We ran r²SCAN + Boltzmann transport with electron-phonon scattering on B1 ZrN (remark: this method missed its lab check; the phonons aren't converged) and found that its phonon-limited resistivity at 295 K is 14.2 μΩ cm and its electron mean free path at 295 K, as ρλ over the phonon-limited resistivity is 4.70 nm.

We ran PBEsol + Boltzmann transport with electron-phonon scattering on cubic Pb3Lu (Pm-3m) (remark: the same calculation in r2SCAN missed its lab check) and found that its phonon-limited resistivity at 295 K is 25.9 μΩ cm and its electron mean free path at 295 K, as ρλ over the phonon-limited resistivity is 3.81 nm.

We ran RPBE + Boltzmann transport on L12 Ir3Ti (remark: the same calculation in r2SCAN missed its lab check) and found that its phonon-limited resistivity at 295 K is 13.5 μΩ cm, its phonon-limited resistivity at 373 K is 17.2 μΩ cm and its phonon-limited resistivity at 673 K is 30.9 μΩ cm.

When hexagonal Ti3SiC2 (P63/mmc) is calculated with PBEsol + Boltzmann transport (remark: the same calculation in r2SCAN missed its lab check), the phonon-limited resistivity at 295 K (along a) is 14.1 μΩ cm, the phonon-limited resistivity at 295 K (along c) is 19.0 μΩ cm and the phonon-limited resistivity at 295 K (averaged over directions) is 15.4 μΩ cm.

We ran PBEsol + Boltzmann transport with electron-phonon scattering on C11b PdTi2 (remark: the same calculation in r2SCAN missed its lab check) and found that its phonon-limited resistivity at 295 K (along a) is 13.6 μΩ cm, its phonon-limited resistivity at 295 K (along c) is 17.6 μΩ cm, its phonon-limited resistivity at 295 K (from the conductivity's mean over directions) is 14.7 μΩ cm and its electron mean free path at 295 K, as ρλ over the phonon-limited resistivity is 7.49 nm.

We ran r²SCAN + Boltzmann transport on CrB-type HfAl (Cmcm) (remark: this method missed its lab check) and found that its phonon-limited resistivity at 295 K (along a) is 14.7 μΩ cm, its phonon-limited resistivity at 295 K (along b) is 40.9 μΩ cm, its phonon-limited resistivity at 295 K (along c) is 34.9 μΩ cm and its phonon-limited resistivity at 295 K (averaged over directions) is 24.8 μΩ cm.

We ran PBEsol + Boltzmann transport on alpha-AlTi3C2 (remark: the same calculation in r2SCAN missed its lab check) and found that its phonon-limited resistivity at 295 K (along a) is 11.6 μΩ cm, its phonon-limited resistivity at 295 K (along c) is 60.7 μΩ cm and its phonon-limited resistivity at 295 K (averaged over directions) is 15.9 μΩ cm.

When Ir is calculated with RPBE + Boltzmann transport with electron-phonon scattering, the phonon-limited resistivity at 295 K is 5.01 μΩ cm and the electron mean free path at 295 K, as ρλ over the phonon-limited resistivity is 7.53 nm.

We ran r²SCAN + Boltzmann transport with electron-phonon scattering on α-MoB (remark: this method missed its lab check) and found that its phonon-limited resistivity at 295 K (along a) is 12.0 μΩ cm, its phonon-limited resistivity at 295 K (along c) is 16.3 μΩ cm, its phonon-limited resistivity at 295 K (from the conductivity's mean over directions) is 13.1 μΩ cm and its electron mean free path at 295 K, as ρλ over the phonon-limited resistivity is 7.97 nm.

We ran r²SCAN + Boltzmann transport with electron-phonon scattering on hexagonal PtLi (P-6m2) (remark: this method missed its lab check) and found that its phonon-limited resistivity at 295 K (along a) is 3.31 μΩ cm, its phonon-limited resistivity at 295 K (along c) is 11.4 μΩ cm, its phonon-limited resistivity at 295 K (from the conductivity's mean over directions) is 4.33 μΩ cm and its electron mean free path at 295 K, as ρλ over the phonon-limited resistivity is 24.1 nm.

When C49-TiSi2 is calculated with PBEsol + Boltzmann transport (remark: the same calculation in r2SCAN missed its lab check), the phonon-limited resistivity at 295 K (along a) is 12.4 μΩ cm, the phonon-limited resistivity at 295 K (along b) is 33.3 μΩ cm, the phonon-limited resistivity at 295 K (along c) is 12.0 μΩ cm and the phonon-limited resistivity at 295 K (averaged over directions) is 15.5 μΩ cm.

When Mo is calculated with r²SCAN + Boltzmann transport, the phonon-limited resistivity at 295 K is 5.29 μΩ cm, the phonon-limited resistivity at 373 K is 6.91 μΩ cm and the phonon-limited resistivity at 673 K is 13.0 μΩ cm.

When tetragonal Al2Zn2Ca (I4/mmm) is calculated with RPBE + Boltzmann transport (remark: the same calculation in r2SCAN missed its lab check), the phonon-limited resistivity at 295 K (along a) is 8.70 μΩ cm, the phonon-limited resistivity at 295 K (along c) is 12.1 μΩ cm and the phonon-limited resistivity at 295 K (averaged over directions) is 9.60 μΩ cm.

When hexagonal AlPdLu (P-62m) is calculated with RPBE + Boltzmann transport (remark: the same calculation in r2SCAN missed its lab check; the phonons aren't converged; the lattice has imaginary phonons at 295 K in one or more functionals), the phonon-limited resistivity at 295 K (along a) is 38.3 μΩ cm, the phonon-limited resistivity at 295 K (along c) is 18.8 μΩ cm and the phonon-limited resistivity at 295 K (averaged over directions) is 28.5 μΩ cm.

We ran PBEsol + Boltzmann transport with electron-phonon scattering on CsCl-type RuSi (Pm-3m) (remark: the same calculation in r2SCAN missed its lab check; may not be converged) and found that its phonon-limited resistivity at 295 K is 4.15 μΩ cm and its electron mean free path at 295 K, as ρλ over the phonon-limited resistivity is 40.3 nm.

We ran PBEsol + Boltzmann transport on C15 Cu2Mg (remark: the same calculation in r2SCAN missed its lab check) and found that its phonon-limited resistivity at 295 K is 4.41 μΩ cm, its phonon-limited resistivity at 373 K is 5.68 μΩ cm and its phonon-limited resistivity at 673 K is 10.7 μΩ cm.

When fcc Li is calculated with PBEsol + Boltzmann transport, the phonon-limited resistivity at 295 K is 9.72 μΩ cm, the phonon-limited resistivity at 373 K is 12.5 μΩ cm and the phonon-limited resistivity at 673 K is 22.4 μΩ cm.

We ran RPBE + Boltzmann transport with electron-phonon scattering on B1 BiLa (remark: the same calculation in r2SCAN missed its lab check; without dispersion, so weakly bound layers or chains may lie too far apart) and found that its phonon-limited resistivity at 295 K is 75.2 μΩ cm and its electron mean free path at 295 K, as ρλ over the phonon-limited resistivity is 20.9 nm.

When CuBe (Pm-3m) is calculated with RPBE + Boltzmann transport with electron-phonon scattering (remark: the same calculation in r2SCAN missed its lab check), the phonon-limited resistivity at 295 K is 4.41 μΩ cm and the electron mean free path at 295 K, as ρλ over the phonon-limited resistivity is 14.9 nm.

We ran RPBE + Boltzmann transport on CoSn-type InNi (remark: the same calculation in r2SCAN missed its lab check) and found that its phonon-limited resistivity at 295 K (along a) is 29.8 μΩ cm, its phonon-limited resistivity at 295 K (along c) is 4.37 μΩ cm and its phonon-limited resistivity at 295 K (averaged over directions) is 10.1 μΩ cm.

We ran r²SCAN + Boltzmann transport on tetragonal Al5Ni2Zr (I4/mmm) (remark: this method missed its lab check) and found that its phonon-limited resistivity at 295 K (along a) is 10.9 μΩ cm, its phonon-limited resistivity at 295 K (along c) is 25.1 μΩ cm and its phonon-limited resistivity at 295 K (averaged over directions) is 13.5 μΩ cm.

When B2 NiAl (Pm-3m) is calculated with PBEsol + Boltzmann transport (remark: the same calculation in r2SCAN missed its lab check), the phonon-limited resistivity at 295 K is 5.34 μΩ cm, the phonon-limited resistivity at 373 K is 6.97 μΩ cm and the phonon-limited resistivity at 673 K is 13.0 μΩ cm.

We ran PBEsol + Boltzmann transport with electron-phonon scattering on B2 CuSc (Pm-3m) (remark: the same calculation in r2SCAN missed its lab check) and found that its phonon-limited resistivity at 295 K is 21.2 μΩ cm and its electron mean free path at 295 K, as ρλ over the phonon-limited resistivity is 4.49 nm.

We ran RPBE + Boltzmann transport with electron-phonon scattering on rock-salt LaTe (Fm-3m) (remark: the same calculation in r2SCAN missed its lab check; without dispersion, so weakly bound layers or chains may lie too far apart) and found that its phonon-limited resistivity at 295 K is 32.7 μΩ cm and its electron mean free path at 295 K, as ρλ over the phonon-limited resistivity is 4.38 nm.

When cubic AlRhLi2 (F-43m) is calculated with PBEsol + Boltzmann transport with electron-phonon scattering (remark: the same calculation in r2SCAN missed its lab check), the phonon-limited resistivity at 295 K is 7.04 μΩ cm and the electron mean free path at 295 K, as ρλ over the phonon-limited resistivity is 13.5 nm.

When L12 TaRh3 (Pm-3m) is calculated with PBEsol + Boltzmann transport with electron-phonon scattering (remark: the same calculation in r2SCAN missed its lab check), the phonon-limited resistivity at 295 K is 7.94 μΩ cm and the electron mean free path at 295 K, as ρλ over the phonon-limited resistivity is 12.2 nm.

When Heusler AlHfCu2 (Fm-3m) is calculated with PBEsol + Boltzmann transport (remark: the same calculation in r2SCAN missed its lab check), the phonon-limited resistivity at 295 K is 13.3 μΩ cm, the phonon-limited resistivity at 373 K is 17.0 μΩ cm and the phonon-limited resistivity at 673 K is 31.1 μΩ cm.

We ran r²SCAN + spin-orbit coupling + Boltzmann transport on CsCl-type OsSi (remark: the same calculation in r2SCAN missed its lab check) and found that its phonon-limited resistivity at 295 K is 6.69 μΩ cm, its phonon-limited resistivity at 373 K is 8.57 μΩ cm and its phonon-limited resistivity at 673 K is 15.3 μΩ cm.

We ran r²SCAN + Boltzmann transport with electron-phonon scattering on Cu3Au-type InZr3 (remark: this method missed its lab check) and found that its phonon-limited resistivity at 295 K is 33.6 μΩ cm and its electron mean free path at 295 K, as ρλ over the phonon-limited resistivity is 4.43 nm.

We ran RPBE + Boltzmann transport on D019 Al3Y (P63/mmc) (remark: the same calculation in r2SCAN missed its lab check) and found that its phonon-limited resistivity at 295 K (along a) is 25.8 μΩ cm, its phonon-limited resistivity at 295 K (along c) is 10.9 μΩ cm and its phonon-limited resistivity at 295 K (averaged over directions) is 17.7 μΩ cm.

We ran RPBE + Boltzmann transport on Nb2AlC MAX phase (P63/mmc) (remark: the same calculation in r2SCAN missed its lab check) and found that its phonon-limited resistivity at 295 K (along a) is 13.7 μΩ cm, its phonon-limited resistivity at 295 K (along c) is 59.1 μΩ cm and its phonon-limited resistivity at 295 K (averaged over directions) is 18.4 μΩ cm.

When D022 Ni3Ta is calculated with RPBE + Boltzmann transport (remark: the same calculation in r2SCAN missed its lab check), the phonon-limited resistivity at 295 K (along a) is 9.44 μΩ cm, the phonon-limited resistivity at 295 K (along c) is 13.4 μΩ cm and the phonon-limited resistivity at 295 K (averaged over directions) is 10.5 μΩ cm.